Simulation summary

When Ag2SiTe3 (space group Cmc21) is calculated with DFT (PBEsol), the energy of formation is -0.02 eV per atom.
When Ga on the In site (Ga$_{\mathrm{In}}$) (site 5 of 6) in triclinic In$_{6}$PAs$_{2}$Sb$_{3}$ (space group P1) (1/12 substitution) is calculated with rVV10 (remark: doubtful: it includes the strain energy of another functional's geometry), the substitution energy is -0.20 eV.
When a (100)-oriented monoclinic Nb$_{2}$Al$_{3}$ surface (space group C2/m) (slab thickness = 10.4 Å) is calculated with r2SCAN meta-GGA, the work function is 4.11 eV.
When Ag2SeS3Ta2O14 (space group Pm) is calculated with r²SCAN+D3(BJ), the energy of formation is -1.64 eV per atom.
When Ge2Si5C (space group Cm) is calculated with HSE06 hybrid DFT (remark: doubtful), the calculated band gap is 0.21 eV.
We ran r²SCAN+SOC on the (10-10) surface of Sr6PtBi2 (space group P-62m) (15.2 Å film) and found that its work function is 2.41 eV.
We ran vdW-DF3-opt2 on a (11$\bar{2}$0)-oriented rhombohedral ScIn$_{2}$AlN$_{4}$ surface (space group R3m) (slab thickness = 4.7 Å) and found that its work function is 4.64 eV.
When a (0001)-oriented rhombohedral Ti$_{2}$VMo$_{2}$ surface (space group R$\bar{3}$m) (slab thickness = 9.0 Å) is calculated with DFT (PBEsol), the surface energy is 2.51 J/m².
We ran r²SCAN+rVV10 on Ir on the Pb site (Ir$_{\mathrm{Pb}}$) in pyrite-type lead dioxide (1/8 substitution) (remark: doubtful: the moment doesn't fit the electron count, so bands are partly filled on this k-mesh) and found that its calculated gap between filled and empty levels is 0.000 eV.
We ran MACE-MPA-0 (machine-learned potential) on Zn on the Pt site (Zn$_{\mathrm{Pt}}$) (site 3 of 3) in orthorhombic Y$_{2}$Pt$_{3}$Pd$_{3}$ (space group Pmmm) (1/12 substitution) and found that its substitution energy is 0.30 eV.
When RuAl5 (space group I4/mcm) is calculated with HSEsol, the density of states within about 0.4 eV of the Fermi level is 0.360 states/eV per atom.
When tetragonal Ca$_{2}$BiF (space group P4/nmm) is calculated with DFT (PBEsol), the elastic Debye temperature is 256.5 K.